With optB88-vdW//rev-vdW-DF2, we obtain for the reaction Ir(MeCp)(cod)* → Ir(MeCp)* + cod* on Ir(211) precovered with 7.7 O per nm² (1.82 nm² cell, cod: 1,5-cyclooctadiene) (remark: the same calculation in rev-vdW-DF2 missed its lab check on clean surfaces' barriers; an adsorbed state may be short-lived; DFT didn't follow the whole path) an activation energy (Ea) relative to the adsorbed reactant state of 1.04 eV. With rev-vdW-DF2, we obtain for O2* dissociation to 2 O* on Rh(211) + 1.7 MeCp/nm² (in-plane cell area 1.78 nm²) (remark: this method missed its lab check on clean surfaces' barriers; the layer rearranges into a lower form than its reference; it may split as it lands; the layer has a lower arrangement that the search missed; counts from the reactant's rearranged layer; the top may be too high, as its layer is in a higher form than the reactant's) an activation energy (Ea) relative to the adsorbed reactant state of 0.19 eV.